Calculated properties

[HSE06] AlHg2 (space group P2_1/m), on the lattice of Ag2Al (remark: without LO-TO splitting): highest-frequency Γ mode without LO–TO splitting = 365 cm-1